- NaBr·2H2O (space group P21/c): r2SCAN+rVV10 computed energy band gap 4.96 eV
- NH$_4$BePO$_4$ (ammonium beryllium phosphate) (space group Pna2$_1$): r²SCAN computed energy band gap 5.90 eV
- ZrSn2O6 (space group P-31m): r²SCAN computed energy band gap 3.95 eV
- α-cadmium chromate: r²SCAN computed energy band gap 2.45 eV
- CaP2N4 (space group Cc): r²SCAN computed energy band gap 4.08 eV
- NdPdP (space group P63/mmc): r²SCAN (remark: 4f levels left out) computed energy band gap 0.00 eV
- CaNbF$_6$ (space group C2/m): r²SCAN computed energy band gap 0.69 eV
- TeSe$_2$O$_6$ (space group P2$_1$/c): r²SCAN computed energy band gap 2.19 eV
- NaNpO$_2$(CO$_3$) (space group Pmn2$_1$): r²SCAN computed energy band gap 1.74 eV
- Ce$_4$B$_2$N$_5$ (space group C2/m): r²SCAN computed energy band gap 0.00 eV
- villiaumite (sodium fluoride): r²SCAN computed energy band gap 7.28 eV [lab value: band gap 11.6 eV (NaCl structure)]
- GaAlTeO6 (space group P42nm): r²SCAN computed energy band gap 2.53 eV